Simulation summary

1. InGaZnO4 (amorphous, quench rate = 3 K/ps), O atom (bonded to 1 In, 1 Ga and 2 Zn; 3.50 Å from the defect) at interstitial H (charge +1; as a hydroxyl; nearest metals Zn at 2.4 Å, Zn at 2.5 Å, In at 2.6 Å, In at 2.8 Å and Ga at 3.3 Å): HSE06 on r2SCAN geometries (remark: such values missed their lab check; a learned potential made the glass) C_Q(¹⁷O) 2.76 MHz